With DFT-LDA, we obtain for CdI2-type MnI2 (remark: not the ground state) a net magnetic moment μ of 1.7 Bohr magnetons per atom.
Calculations on BaRbFe4As4 (Cmmm, No. 65) (↑↓↑↓ spin stacking of (001) planes) with GGA-PBE yield a net magnetic moment μ of 0.0 Bohr magnetons per atom.
Calculations on L21 Ru2FeSi with GGA-PBE yield a net magnetic moment μ of 1.0 Bohr magnetons per atom.
With WC, we obtain for MnFe2 (P-3m1, No. 164) (+0.75% biaxial strain parallel to (0001)) a net magnetic moment μ of 1.7 Bohr magnetons per atom.
Calculations on CoPdAuIn (F-43m, No. 216) (at 4 gigapascals) with r²SCAN+rVV10 yield a net magnetic moment μ of 0.5 Bohr magnetons per atom.
Calculations on a 2D sheet of Mn2SeTe with GGA-PBEsol yield a net magnetic moment μ of 0.7 Bohr magnetons per atom.
With rSCAN, we obtain for FeCrSi2 (P21, No. 4) (uniaxial strain ∥ [100]: +3%) a net magnetic moment μ of 0.5 Bohr magnetons per atom.
With DFT-LDA, we obtain for Cu2CoSnSe4 (C2, No. 5) a net magnetic moment μ of 0.0 Bohr magnetons per atom.
Calculations on D03-ordered Fe3Al (at 5 gigapascals) with WC yield a net magnetic moment μ of 1.4 Bohr magnetons per atom. Measurements on Fe3Al (Fm-3m) at ambient pressure find a saturation moment per atom of 1.3 μB.
Calculations on CrN (I4/mmm, No. 139) (uniaxial strain ∥ [001]: +2%) with GGA-PBEsol yield a net magnetic moment μ of 0.0 Bohr magnetons per atom.
Calculations on MnHg2VF10 (P21/c, No. 14) with r2SCAN meta-GGA yield a net magnetic moment μ of 0.4 Bohr magnetons per atom.
Calculations on WReS3Se (P3m1, No. 156) with r2SCAN meta-GGA yield a net magnetic moment μ of 0.1 Bohr magnetons per atom.